DFT results

At the DFT (PBE) level, PdMnGe (space group P-62m, no. 189) shows an enthalpy of formation of -0.26 eV/atom.